First-principles data

crystal, symmetry, case, functional, remark, result
IrWO₅, "Amm2, #38", "N incorporated on the O sublattice (next to 2 W), N doping level: 2.86%", r²SCAN+D3(BJ), -, density of states within about 0.4 eV of the Fermi level 0.239 states/eV per atom
ScTi₃, "P6₃/mmc, #194", "neutral Ti vacancy, 24-atom host supercell", PBEsol, -, density of states within about 0.4 eV of the Fermi level 1.369 states/eV per atom
CaNiSi₃, "I4mm, #107", "neutral Ni antisite on the Ca site, 25-atom host supercell", v2-sregTM, -, density of states within about 0.4 eV of the Fermi level 0.335 states/eV per atom
Ti₄N₂AsSb, "P6̄m2, #187", -, LDA (VWN), -, density of states within about 0.4 eV of the Fermi level 0.527 states/eV per atom
LiMgRh8Zn2Ga4, I4/mmm, -, r2SCAN, -, density of states within about 0.4 eV of the Fermi level 0.363 states/eV per atom; energy of mixing from MgRh4ZnGa2 and LiRh4ZnGa2 in the P4/mmm structure -0.730 meV/atom
Ba₈La, "I4/mmm, #139", "neutral Ba vacancy (next to 10 Ba and 2 La), 27-atom host supercell", WC, -, density of states within about 0.4 eV of the Fermi level 1.469 states/eV per atom
Nb6Ta5Ti, Immm, -, rMS-RPBEl, -, density of states within about 0.4 eV of the Fermi level 1.460 states/eV per atom
Sr2Zn3Ga4Si, P-4m2, -, optPBE-vdW, -, density of states within about 0.4 eV of the Fermi level 0.325 states/eV per atom
NiAs-type IrSn, "P6₃/mmc, #194", "Bi incorporated on the Ir sublattice, Bi doping level: 5.56%", HSE06, -, density of states within about 0.4 eV of the Fermi level 0.331 states/eV per atom
HfZr₂Ta₃N₆, "P3m1, #156", -, r2SCAN, -, density of states within about 0.4 eV of the Fermi level 0.292 states/eV per atom
Fe₄PtNi₃, "Pmma, #51", -, r2SCAN, -, density of states within about 0.4 eV of the Fermi level 0.680 states/eV per atom; spin polarisation near the Fermi level -60.11 %; largest spin moment on one atom 3.057 μB
TaW8Mo3, C2/m, "neutral W-on-Mo antisite (next to 1 Mo and 7 W), 36-atom cell", HSE06, -, density of states within about 0.4 eV of the Fermi level 0.347 states/eV per atom
Be₂Zr, "Cmmm, #65", -, optB86b-vdW, -, density of states within about 0.4 eV of the Fermi level 0.724 states/eV per atom
Ir₃Ge, "I4/mcm, #140", "Ru incorporated on the Ir sublattice (12-fold site), Ru doping level: 4.17%", HSE06, -, density of states within about 0.4 eV of the Fermi level 0.419 states/eV per atom
Y₃AlN, "Cmcm, #63", -, LDA, -, density of states within about 0.4 eV of the Fermi level 0.754 states/eV per atom
G-phase MnAl₁₂, -, "Fe incorporated on the Mn sublattice, 1 in every 4 substituted", PBEsol, -, density of states within about 0.4 eV of the Fermi level 0.304 states/eV per atom
Zr₂InN, "P6₃/mmc, #194", -, HSE06, -, density of states within about 0.4 eV of the Fermi level 0.321 states/eV per atom
Pt₈In, "I4/mmm, #139", -, PBEsol, -, density of states within about 0.4 eV of the Fermi level 0.976 states/eV per atom; shear modulus (Hill average) 73.76 GPa; Young's modulus (Hill average) 202.2 GPa; elastic constant C11 378.4 GPa; elastic constant C12 179.2 GPa; elastic constant C13 224.3 GPa
Ba₄Rh₂Ag, "I4̄2d, #122", "Pt incorporated on the Ag sublattice, 1 in every 4 substituted", HSE06, -, density of states within about 0.4 eV of the Fermi level 0.376 states/eV per atom
HfGa2-type TiAl₂, -, "Li incorporated on the Ti sublattice, 1 in every 8 substituted", r2SCAN, -, density of states within about 0.4 eV of the Fermi level 0.407 states/eV per atom
RuMn3S6, R-3, "Zn substituting for Mn (site 1 of 2), 1 in 9", PBEsol, not the ground state, density of states within about 0.4 eV of the Fermi level 0.558 states/eV per atom; spin polarisation near the Fermi level -16.52 %; net spin moment of the cell 19.94 μB; largest spin moment on one atom 2.513 μB
Sc₈CS₄, "R3̄m, #166", "Zr incorporated on the Sc sublattice (4-fold site), Zr doping level: 12.5%", HSE06, -, density of states within about 0.4 eV of the Fermi level 0.409 states/eV per atom
Sc₈SnSb₅, "I4̄, #82", "As incorporated on the Sb sublattice (site 1 of 2), 1 in every 10 substituted", HISS, -, density of states within about 0.4 eV of the Fermi level 0.790 states/eV per atom
MnAu2Ga, Fm-3m, "Cd substituting for Ga, 1 in 8", AM05, -, density of states within about 0.4 eV of the Fermi level 0.423 states/eV per atom; spin polarisation near the Fermi level -22.58 %; net spin moment of the cell 32.21 μB; largest spin moment on one atom 3.851 μB
Zr4IrGa, I422, "neutral Zr-on-Ir antisite, 24-atom cell", MS-PBEl, -, density of states within about 0.4 eV of the Fermi level 1.068 states/eV per atom
Zr₂Ti₃CrN₆, "C2/m, #12", "neutral Cr antisite on the Zr site, 24-atom host supercell", PBEsol, -, density of states within about 0.4 eV of the Fermi level 0.450 states/eV per atom; spin polarisation near the Fermi level -2.11 %; net spin moment of the cell 4.927 μB; largest spin moment on one atom 1.876 μB
MnFe₂Ni, "P3m1, #156", "neutral Ni antisite on the Fe site (next to 9 Fe and 3 Mn), 36-atom host supercell", r2SCAN, "doubtful: the cells may differ in a second way, such as a distortion that only some of them made, so their differences needn't come from the stated change", density of states within about 0.4 eV of the Fermi level 0.846 states/eV per atom; spin polarisation near the Fermi level -61.89 %
Mg₃Y₃Au₂Cu, "P31m, #157", "neutral Mg antisite on the Y site, 27-atom host supercell", SOGGA11, -, density of states within about 0.4 eV of the Fermi level 0.755 states/eV per atom
YFe₆Si₆, "P6/mmm, #191", "Sn incorporated on the Si sublattice (site 2 of 3), 1 in every 18 substituted", PBEsol, -, density of states within about 0.4 eV of the Fermi level 0.808 states/eV per atom; spin polarisation near the Fermi level -47.96 %; net spin moment of the cell 19.89 μB; largest spin moment on one atom 1.236 μB
Nb₃Te, "Pm3̄n, #223", "Re incorporated on the Nb sublattice, 1 in every 24 substituted", PBEsol, -, density of states within about 0.4 eV of the Fermi level 0.544 states/eV per atom
BaAuZn2Ge, I4mm, "Ag substituting for Au, 1 in 5", BEEF-vdW, -, density of states within about 0.4 eV of the Fermi level 0.404 states/eV per atom
Ti₈Ta₂Rh, "P1̄, #2", "Mn incorporated on the Ti sublattice (next to 1 Rh, 1 Ta and 9 Ti), 1 in every 24 substituted", HSE06, -, density of states within about 0.4 eV of the Fermi level 0.736 states/eV per atom